{"compound": "ordered CaSe0.25Te0.75", "space_group": "#65", "method": "HSE06", "formation enthalpy [eV/atom]": -1.92}
{"compound": "CdHg3Mg4S2Se6", "space_group": "Cm", "method": "WC", "remark": "doubtful: it includes the strain energy of another functional's geometry", "formation enthalpy [eV/atom]": -0.82}
{"compound": "Ba3SnN", "space_group": "#194", "method": "GGA-PBEsol", "formation enthalpy [eV/atom]": -0.66}
{"compound": "ordered Hf0.6Ti0.4SSe", "space_group": "#8", "method": "r2SCAN+rVV10", "formation enthalpy [eV/atom]": -1.59}
{"compound": "TaNi6Cu5", "space_group": "P2/m", "method": "r2SCAN+rVV10", "formation enthalpy [eV/atom]": -0.03}
{"compound": "Sn2OFBr", "space_group": "Cmme", "method": "GGA-PBEsol", "formation enthalpy [eV/atom]": -1.50}
{"compound": "Hf3S2SeTe3", "space_group": "#146", "system": "atomically thin sheet, number of layers: 1", "method": "rev-vdW-DF2", "remark": "doubtful: it includes the strain energy of another functional's geometry", "formation enthalpy [eV/atom]": -1.11}
{"compound": "perovskite NaCoF3", "method": "GGA-PBEsol", "remark": "not the ground state", "formation enthalpy [eV/atom]": -2.07}